{"formula": "Te-I", "case": "neutral V(Te), relative to the pure elements, supercell of 27 atoms", "xc": "PBE+D3", "remark": "doubtful: it includes the strain energy of another functional's geometry", "energy of formation [eV]": 0.68, "lab value": "Te (P3121): vacancy formation energy = 0.8 eV (single crystal, approximate, from quenched-in acceptor concentration attributed to vacancies, quenching)"}
{"formula": "Ga4AlAs5", "sg": "Cm", "case": "neutral Ga vacancy (site 3 of 4), 30-atom cell, from the pure elements", "xc": "DFT-PBE", "energy of formation [eV]": 3.42}
{"formula": "CuAl7", "sg": "C2/m", "case": "neutral V(Al) (site 4 of 4), in the aluminum-rich limit, using a cell of 32 atoms", "xc": "DFT-PBEsol", "energy of formation [eV]": 0.75}
{"formula": "Nb2VTiN4", "sg": "P-3m1", "case": "neutral Nb(V), relative to the pure elements, supercell of 32 atoms", "xc": "DFT-PBEsol", "energy of formation [eV]": 0.13}
{"formula": "W3MoSi8", "sg": "P2/m", "case": "neutral V(Si) (site 3 of 4), relative to the pure elements, supercell of 24 atoms", "xc": "PET-OMat-S (machine-learned potential)", "energy of formation [eV]": 2.31}
{"formula": "Ge5Si7", "sg": "P1", "case": "neutral Ge vacancy (site 5 of 5), 24-atom cell, Ge-rich", "xc": "DFT-PBEsol", "remark": "doubtful", "energy of formation [eV]": 2.90}
{"formula": "zhangpeishanite (BaFCl)", "case": "neutral V(Ba), relative to the pure elements, supercell of 24 atoms", "xc": "DFT-PBE", "energy of formation [eV]": 11.04}
{"formula": "InGaAl2O6", "sg": "Cm", "case": "neutral Al vacancy (6-fold site), 30-atom cell, from the pure elements", "xc": "DFT (LDA)", "remark": "doubtful: it includes the strain energy of another functional's geometry", "energy of formation [eV]": 12.98}
{"formula": "ScInN2", "sg": "Amm2", "case": "neutral V(In) (site 3 of 3), relative to the pure elements, supercell of 24 atoms", "xc": "WC", "remark": "doubtful: it includes the strain energy of another functional's geometry", "energy of formation [eV]": 4.66}
{"formula": "SnZnSe2", "sg": "R3m", "case": "neutral V(Sn), relative to the pure elements, supercell of 28 atoms", "xc": "PET-MAD-S 1.6+D3(BJ) (machine-learned potential)", "energy of formation [eV]": 1.71}
{"formula": "Ga2AlP3", "sg": "P3m1", "case": "neutral V(Al), relative to the pure elements, supercell of 24 atoms", "xc": "DFT-PBE", "energy of formation [eV]": 4.64}
{"formula": "SnSi7", "sg": "Pm", "case": "neutral V(Si) (site 2 of 7), -1% biaxial strain in the (001) plane ({10-10} of the parent hexagonal lattice), 32-atom supercell, Sn-rich conditions", "xc": "DFT (LDA)", "remark": "doubtful: it includes the strain energy of another functional's geometry", "energy of formation [eV]": 1.47}